amorphous In-Zn-O with In:Zn = 1:3, O atom (bonded to 1 In and 3 Zn; 3.72 Å from the defect) at interstitial H (charge +1; as a hydroxyl; nearest metals Zn at 2.4 Å, Zn at 2.4 Å, Zn at 2.4 Å, In at 2.5 Å and In at 2.7 Å) | LAK on r2SCAN geometries (remark: such values missed their lab check; a learned potential made the glass) | oxygen-17 quadrupolar coupling C_Q 1.89 MHz
gas-phase reaction Rh(MeCp)(C4H6) → Rh(C4H6) + MeCp, C4H6: butadiene | a collision-limit estimate on CCSD(T)//PBE0-D3(BJ) (remark: not checked against measurements) | log10 of an upper bound on the high-pressure rate constant in s⁻¹ at 200 °C -29.3 | log10 of an upper bound on the high-pressure rate constant in s⁻¹ at 300 °C -20.5 | log10 of an upper bound on the high-pressure rate constant in s⁻¹ at 400 °C -14.3
monoclinic hafnium oxide (P2₁/c), Cuᵢ center, total spin moment of 0 μB in the +1 charge state and 1 μB in the 0 charge state | r2SCAN (remark: one charge is never the lowest (negative U); the host also self-traps holes; such values missed their lab check) | spectral width of the emission at T = 0 K (h⁺ capture, initial q = 0) 0.54 eV
alpha-alumina, Ir_{Al} center, total spin moment of 1 μB in the +1 charge state and 0 μB in the 0 charge state | r2SCAN (remark: such barriers missed their lab check, and real ones can be far lower) | classical hole trapping barrier from configuration-coordinate potential energy curves, defect charge 0 before capture 0.19 eV | hole capture barrier from Marcus theory (initial charge state 0) 0.18 eV
amorphous In-Ga-O with In:Ga = 1:5, O atom (neighbours Ga at 1.89 Å (which has 5 O), Ga at 2.00 Å (6 O), In at 2.12 Å (4 O), Ga at 2.25 Å (6 O); 4.35 Å from the defect) at an O vacancy holding one H (charge 0; as H on metal; the missing O was bonded to 3 Ga; nearest metals Ga at 1.8 Å, Ga at 1.9 Å, Ga at 2.2 Å, Ga at 3.3 Å and In at 3.9 Å) | HSE06 on r2SCAN geometries (remark: a learned potential made the glass; the structure isn't a minimum in HSE06; this form is never the stable one in HSE06) | s-projected atomic spin population (PAW sphere) 0.010 electrons | atomic p spin population (PAW sphere) 0.093 electrons
pristine Mo(110), Cl atom (bonded to 3 Mo of the surface) of the adsorbed product of the step WCl5 → WCl4* + Cl*, at a coverage of 0.89/nm² | PBEsol ΔSCF on r2SCAN+rVV10 geometries (remark: its lab check passed, but had no case like this; the product may have lower forms) | binding energy E_b of the chlorine 2p3/2 level with respect to the Fermi energy after calibration to one experimental line 199.37 eV
a free-standing (011) film of 8 cation layers cut from monoclinic (P21/c) ZrO2, with 2 H2O taken up on each face per 38 Å² cell | r2SCAN on r2SCAN+rVV10 geometries (remark: not checked against measurements) | energy with respect to the bulk monoclinic (P21/c) phase and isolated H₂O at 0 K 44.1 meV per cation
Cu (Fm-3m), step along [001] on the (110) surface, unreconstructed, one layer high, from the vicinal (650) surface with terraces 13.9 Å wide, mean over the Cu atoms with 7 neighbours within 3.03 Å | PBEsol | z − z_bulk (z along the outward normal of the vicinal surface) -0.08 angstrom | mean signed deviation of bond lengths from their bulk values -1.8 % | centre of the occupied d band (ε_d − E_F) -2.37 eV
perovskite SrSnO3, (111) film at 0% biaxial strain, space group Pnma, pseudocubic axes a ≤ b ≤ c | LDA (remark: not checked against measurements) | a 3.999 angstrom | unit-cell edge length b 4.011 angstrom | cell parameter along the c axis 4.011 angstrom | V per formula unit 64.34 Å3 | average bond angle at anions shared by neighboring octahedra 155.7 ° | largest deviation of α, β or γ from 90° 0.2 °
alpha-gallium oxide, As_{Ga} center, charge +2, defect conc. 1E20 cm-3, w/o free-carrier scattering | HSE06 (partly with r2SCAN force constants) + T-matrix and Boltzmann transport (remark: the same calculation in r2SCAN missed its lab check on dopants that give free carriers; the defect's scattering is probably a little low) | mean phonon scattering rate at 1.5 THz due solely to defect-induced IFC changes 0.66 ns⁻¹ | mean phonon scattering rate at 2 THz due solely to defect-induced IFC changes 2.8 ns⁻¹ | mean phonon scattering rate at 3 THz due solely to defect-induced IFC changes 31 ns⁻¹ | mean phonon scattering rate at 4 THz due solely to defect-induced IFC changes 62 ns⁻¹ | mean phonon scattering rate at 6 THz due solely to defect-induced IFC changes 51 ns⁻¹ | mean phonon scattering rate at 8 THz due solely to defect-induced IFC changes 88 ns⁻¹
one Ca atom on free-standing graphene with a 555-777 divacancy | rev-vdW-DF2 on r2SCAN+rVV10 geometries (remark: the same calculation in r2SCAN+rVV10 missed its lab check) | binding energy at the most stable site, relative to the free atom (positive = bound) 2.85 eV | relative energy of the permeation transition state (reference: isolated atom) 5.37 eV | energy of the lowest-energy site referenced to the adatom on the pristine sheet -1.93 eV | energy at the through-sheet saddle point with respect to an adatom on the defect-free sheet 6.29 eV
GaN (P63mc) at a doping level of 2.7×10²¹ cm⁻³ (6.25% substitution of Ga by Mg), periodic neutral impurities, r2SCAN lattice of the undoped host, spin-orbit coupling neglected | TASK on r2SCAN geometries (remark: not checked against measurements) | magnesium character of the conduction band edge 0.3 % | conduction-band-edge spin splitting ΔE_c (minority − majority) 0.013 eV
gamma titanium aluminide | LAK (remark: not checked against measurements) | total Fermi surface area, summed over both spins 33.4 Å⁻² | v_F (Fermi-surface average) 4.81 ×10⁵ m/s | N(E_F) 0.744 states/(eV atom)
CuAl (C2/m), Ti_{Al} center, Al(4i) site with d_NN = 2.50 Å (to Cu), cell angle β = 125° | PBEsol (remark: not checked against measurements) | formation energy relative to the most stable Ti site in the extreme Cu-rich limit, where a native defect has zero formation energy 0.17 eV | formation energy relative to the most stable Ti site in the extreme Al-rich limit, where a native defect has zero formation energy 0.73 eV | defect formation energy relative to the lowest-energy Ti site, with chemical potentials halfway between their extremes 0.26 eV
aqueous cleavage of the Al-F bond of [AlF(H2O)4-F]⁺ by F⁻, 3 additional explicit waters, etchant concentration 1 mol/L, via initial coordination of the entering group to the metal | r2SCAN-D4/SMD//B3LYP-D4 (remark: this method missed its lab check; ωB97M-V's barriers on metals are below measured ones) | Gibbs energy of activation at 25 °C taken as the largest increase from the reactants or any preceding minimum 58.1 kJ/mol | base-10 logarithm of the per-bond Eyring rate in s⁻¹ at 25 °C and an etchant concentration of 1 mol L⁻¹ 2.6
diamond cubic Si (Fd-3m), Br on Si's site, charge +1 | HSE06 (partly with r2SCAN force constants) + T-matrix (remark: not checked against measurements; rough, as its electronic state depends on the k-points) | phonon-scattering resonance frequency f_res 2.0 THz